Computed values

Crystal & Space group & System & Functional & Remark & Result \\
\hline
Li₂AgGe & R-3m & - & PBE & - & near-Fermi-level density of states (DOS, window half-width ≈ 0.4 eV) 0.188 states/eV per atom \\
rutile VO₂ & - & - & PBE & - & near-Fermi-level density of states (DOS, window half-width ≈ 0.4 eV) 0.730 states/eV per atom \\
In2CN & R-3m & neutral N vacancy, 28-atom cell & PW91 & - & near-Fermi-level density of states (DOS, window half-width ≈ 0.4 eV) 0.365 states/eV per atom \\
Ti2NbCN2 & Imm2 & P substituting for N (site 2 of 2), 25% P & PBEsol & - & near-Fermi-level density of states (DOS, window half-width ≈ 0.4 eV) 0.381 states/eV per atom \\
La₃Al₁₁ & Immm & Al-site Zn (ZnAl) (10-fold site), Zn doping level: 4.55% & PBEsol & - & near-Fermi-level density of states (DOS, window half-width ≈ 0.4 eV) 0.334 states/eV per atom \\
ordered W₀.₅Mo₀.₅GeSi & Cm & - & PBE & - & near-Fermi-level density of states (DOS, window half-width ≈ 0.4 eV) 0.195 states/eV per atom \\
Fe₃Pt₄Ni₅ & Pmmm & - & LDA & - & near-Fermi-level density of states (DOS, window half-width ≈ 0.4 eV) 1.003 states/eV per atom; spin polarization near EF -52.97 %; maximum atom-resolved spin moment 3.034 μ_B \\
ordered Zr₀.₅Ti₀.₅Si₀.₅Ge₀.₅ & Pm & - & PBEsol & - & near-Fermi-level density of states (DOS, window half-width ≈ 0.4 eV) 0.410 states/eV per atom \\
Ti₂NbCAs₂ & P3m1 & Ti-site Zr (ZrTi) (6-fold site), 1 in every 8 substituted & PBE & - & near-Fermi-level density of states (DOS, window half-width ≈ 0.4 eV) 0.591 states/eV per atom \\
Si₂CGe & R3m & Si-site P (PSi) (next to 1 Ge and 3 Si), 1 in every 14 substituted & rSCAN & - & near-Fermi-level density of states (DOS, window half-width ≈ 0.4 eV) 0.161 states/eV per atom \\
PbGeSi8 & Cm & - & PBEsol & doubtful & near-Fermi-level density of states (DOS, window half-width ≈ 0.4 eV) 0.115 states/eV per atom \\
Sc₂Nb₂BC & Cm & - & PBE & - & near-Fermi-level density of states (DOS, window half-width ≈ 0.4 eV) 0.642 states/eV per atom \\
HfNb₃O₈ & R-3m & neutral Nb vacancy (VNb) (site 2 of 2), calculated in a cell of 36 atoms & r2SCAN & doubtful: the average over energy may be far from the value at the Fermi level itself, and can even change the other way & near-Fermi-level density of states (DOS, window half-width ≈ 0.4 eV) 0.432 states/eV per atom \\
Fe₂PdPt₅ & Fmmm & - & r2SCAN & - & near-Fermi-level density of states (DOS, window half-width ≈ 0.4 eV) 0.787 states/eV per atom; spin polarization near EF -19.61 %; maximum atom-resolved spin moment 3.455 μ_B \\
BeGePAs & R3m & - & PBEsol & - & near-Fermi-level density of states (DOS, window half-width ≈ 0.4 eV) 0.099 states/eV per atom \\
FeNiB₂ & Pmc2₁ & - & PBE & - & near-Fermi-level density of states (DOS, window half-width ≈ 0.4 eV) 0.401 states/eV per atom \\
ordered Si₀.₅Ge₀.₂Sn₀.₃ & R3m & Si-site P (PSi) (site 3 of 5), P doping level: 6.67% & SCAN & - & near-Fermi-level density of states (DOS, window half-width ≈ 0.4 eV) 0.129 states/eV per atom \\
TiIr₂NbO₈ & Cmmm & O-site F (FO) (next to 2 Ir and 1 Ti), 1 in every 16 substituted & PBE & - & near-Fermi-level density of states (DOS, window half-width ≈ 0.4 eV) 0.296 states/eV per atom \\
WGeSi & Cm & - & optB88-vdW & - & near-Fermi-level density of states (DOS, window half-width ≈ 0.4 eV) 0.191 states/eV per atom \\
In₃PSb₂ & P3m1 & neutral Sb vacancy (VSb) (site 1 of 2), calculated in a cell of 24 atoms & PBE & - & near-Fermi-level density of states (DOS, window half-width ≈ 0.4 eV) 0.193 states/eV per atom \\
ordered NiGa₀.₅Al₀.₅ & Fm-3m & Al-site Zn (ZnAl), 1 in every 8 substituted & r2SCAN & - & near-Fermi-level density of states (DOS, window half-width ≈ 0.4 eV) 0.450 states/eV per atom \\
Zr2TaCo2Si3 & Cmc21 & neutral Ta vacancy, 48-atom cell & PBEsol & - & near-Fermi-level density of states (DOS, window half-width ≈ 0.4 eV) 0.680 states/eV per atom \\
ordered Ta₀.₂₅Nb₀.₇₅P & Pm & - & r2SCAN & - & near-Fermi-level density of states (DOS, window half-width ≈ 0.4 eV) 0.567 states/eV per atom \\
NbWS₂Se₂ & P-6m2 & neutral S antisite on the Se site (SSe), calculated in a cell of 24 atoms & PBE & - & near-Fermi-level density of states (DOS, window half-width ≈ 0.4 eV) 0.385 states/eV per atom \\
GeSi₈C₃ & P3m1 & C-site B (BC) (site 3 of 3), 1 in every 9 substituted & PBEsol & - & near-Fermi-level density of states (DOS, window half-width ≈ 0.4 eV) 0.178 states/eV per atom \\
NbSe₂ & P6₃/mmc & - & GFN1-xTB (tight binding) & - & near-Fermi-level density of states (DOS, window half-width ≈ 0.4 eV) 0.992 states/eV per atom \\
IrCuAl₄ & I422 & neutral Cu vacancy (VCu), calculated in a cell of 24 atoms & PBE & - & near-Fermi-level density of states (DOS, window half-width ≈ 0.4 eV) 0.417 states/eV per atom \\
Mo₂Pt₄NiSi₅ & Pm & - & LDA & - & near-Fermi-level density of states (DOS, window half-width ≈ 0.4 eV) 0.467 states/eV per atom \\
WZrSeTe₃ & P3m1 & neutral Te vacancy (VTe) (site 3 of 3), calculated in a cell of 24 atoms & PBE & - & near-Fermi-level density of states (DOS, window half-width ≈ 0.4 eV) 0.483 states/eV per atom \\
Hf5Ga3 & P63/mcm & neutral Hf-on-Ga antisite, 32-atom cell & PBEsol & - & near-Fermi-level density of states (DOS, window half-width ≈ 0.4 eV) 0.734 states/eV per atom \\
Si₃CGe₂ & I-4m2 & C-site P (PC), 1 in every 5 substituted & PBEsol & - & near-Fermi-level density of states (DOS, window half-width ≈ 0.4 eV) 0.159 states/eV per atom \\
TaWMoS6 & Cm & neutral S vacancy (site 4 of 6), 27-atom cell & rev-vdW-DF2 & doubtful & near-Fermi-level density of states (DOS, window half-width ≈ 0.4 eV) 0.332 states/eV per atom \\